DFT results

compound & case & method & remark & result \\
\hline
amorphous HfO2 with 6.7 OH per nm² & reaction O-H* + Hf(NMe2)4 → O-Hf(NMe2)3* + HNMe2 (Hf(NMe2)4 = tetrakis(dimethylamido)hafnium) at a full inhibitor layer of phenylphosphonic acid (bound by PhPO3H2 + OH* → PC6H5O3* + H* + H2O; 3.3 per nm²), 1.19 nm² cell & r2SCAN+rVV10 & not checked against measurements; a surface atom is drawn up, over an unknown barrier; one patch of a glass that a learned potential made & ΔE$_r$ for forming the adsorbed products from the non-interacting reactants 0.81 eV; energy of the separated products relative to the separated reactants 0.39 eV \\
O-terminated TiN(111) (a complete O layer on the sites of the next N layer, H on a third of the O) carrying the product of O-H* + MoOCl$_4$ → O-MoOCl$_3$* + HCl & H2 adsorbed, 0.93 nm² surface unit cell & RPBE//r2SCAN+rVV10 & not checked against measurements; the precursor's own reaction is doubtful & energy of molecular adsorption, with negative values meaning bound 0.04 eV \\
W(110), with half a layer of O in threefold hollows (2×1) & tetrakis(dimethylamido)hafnium adsorbed on a full inhibitor layer of butanethiol (bound by BuSH → C4H9S* + ½ H2; 5.3 per nm²), less one molecule per cell,, 1.70 nm² cell & r2SCAN+rVV10 & the reference layer relaxed to a lower form & closest H···H contact between the adsorbed molecule and the inhibitor layer 2.18 Å; precursor Hf height relative to the top of the undisturbed layer (highest heavy atom) 2.3 Å; total Bader charge of the adsorbed molecule 0.01 e \\
pristine Ru(0001) & reaction HfCl4 → HfCl3* + Cl* at a full inhibitor layer of 1-octanethiol (bound by OctSH → C8H17S* + ½ H2; 5.7 per nm²), less one molecule per cell,, 1.57 nm² supercell, gas pressure 10 Pa & transition-state theory on r2SCAN+rVV10 & not checked against measurements; from a constrained structure, not a true saddle; the reference layer relaxed to a lower form; the top may be a constrained point on the way into the layer; with estimated vibrations & log10 of the site-normalized net reaction rate in s⁻¹ at 150 °C, with competing channels neglected -13.9; log10 of the site-normalized net reaction rate in s⁻¹ at 250 °C, with competing channels neglected -11.4; log10 of the site-normalized net reaction rate in s⁻¹ at 350 °C, with competing channels neglected -9.6 \\